First-principles data

Calculations on PbPd7Sb2 in Fmmm, No. 69 with DFT-LDA yield a density of states within about 0.2 eV of the Fermi energy of 0.263 states/eV per atom.

Calculations on CaCuFeGe2 in I-4m2, No. 119 ((001) in-plane biaxial strain of -1.2%) with DFT (PBEsol) (remark: not the ground state) yield a density of states within about 0.2 eV of the Fermi energy of 0.713 states/eV per atom, a spin polarization near EF of -29.75 %, a largest local spin magnetic moment μ_spin of 1.919 μ_B, an elastic strain energy of 1.658 meV per atom and a half-trace of the in-plane stress tensor (compression negative) of -1.254 GPa.

Calculations on Ag4Au5Sb in P3m1, No. 156 (at 8 GPa) with HSE06 hybrid DFT yield a density of states within about 0.2 eV of the Fermi energy of 0.209 states/eV per atom.

Calculations on Al2C3Ti5 in R-3m, No. 166 ((11-20) in-plane biaxial strain of -1%) with DFT (PBEsol) yield a density of states within about 0.2 eV of the Fermi energy of 0.330 states/eV per atom, an elastic strain energy of 2.955 meV per atom and a half-trace of the in-plane stress tensor (compression negative) of -3.734 GPa.

Calculations on NNb2 in P42/mnm, No. 136 with DFT-LDA yield a density of states within about 0.2 eV of the Fermi energy of 0.724 states/eV per atom.

Calculations on Pt3Fe4 in I4/mmm with GAM yield a density of states within about 0.2 eV of the Fermi energy of 0.903 states/eV per atom, a spin polarization near EF of -72.52 % and a largest local spin magnetic moment μ_spin of 2.977 μ_B.

With WC, we obtain for HfTaF6 in Fm-3m (on the lattice of HfVF6) (remark: doubtful: a missing or small moment may come from starting with too little spin, or none) a density of states within about 0.2 eV of the Fermi energy of 0.840 states/eV per atom, an elastic modulus C11 of 386.8 GPa, an elastic modulus C12 of 28.09 GPa and an elastic modulus C44 of -19.17 GPa.

Calculations on Mo6Nb2Ta in C2/m, No. 12 (-4.5% strain along the [100] axis, no transverse cell relaxation) with r2SCAN-L yield a density of states within about 0.2 eV of the Fermi energy of 0.506 states/eV per atom.

With r2SCAN meta-GGA, we obtain for HfNiSi4Zr2 in Pm, No. 6 ((010)-plane biaxial strain: -2.25%, cell clamped out of plane) a density of states within about 0.2 eV of the Fermi energy of 0.464 states/eV per atom, an elastic strain energy of 14.95 meV per atom and a half-trace of the in-plane stress tensor (compression negative) of -6.783 GPa.

With DFT-LDA, we obtain for Ge2Hf3Ni3Si in P-62m, No. 189 (cell parameters taken from Hf3Ti3Ge2Si) a density of states within about 0.2 eV of the Fermi energy of 0.448 states/eV per atom.

With DFT (PBEsol), we obtain for AgAu4SbSn2 in Pmm2, No. 25 a density of states within about 0.2 eV of the Fermi energy of 0.330 states/eV per atom.

Calculations on CoIrNiAl in Pmmm with MS-B86bl yield a density of states within about 0.2 eV of the Fermi energy of 0.721 states/eV per atom, a ⟨vF⟩ of 3.625 10⁵ m/s, a spin polarization near EF of -16.64 % and a largest local spin magnetic moment μ_spin of 1.634 μ_B.

Calculations on HfSe6Ti2 in C2/m, No. 12 ((001)-plane biaxial strain: -2.4%, cell clamped out of plane) with DFT (PBEsol) yield a density of states within about 0.2 eV of the Fermi energy of 0.500 states/eV per atom, an elastic strain energy of 12.26 meV per atom and a half-trace of the in-plane stress tensor (compression negative) of -3.506 GPa.

With r2SCAN meta-GGA, we obtain for Co4MoNb5 in P4/mmm, No. 123 ((001) in-plane biaxial strain of -1.5%) a density of states within about 0.2 eV of the Fermi energy of 1.139 states/eV per atom, an elastic strain energy of 8.739 meV per atom and a half-trace of the in-plane stress tensor (compression negative) of -5.771 GPa.

Calculations on BaCo6As2 in P4/mmm (+2.4% biaxial strain in the (001) plane) with MGGAC yield a density of states within about 0.2 eV of the Fermi energy of 0.546 states/eV per atom, a spin polarization near EF of -28.59 % and a largest local spin magnetic moment μ_spin of 2.125 μ_B.

Calculations on Sn2TaZr3 in P-3m1, No. 164 with r2SCAN meta-GGA yield a density of states within about 0.2 eV of the Fermi energy of 0.577 states/eV per atom.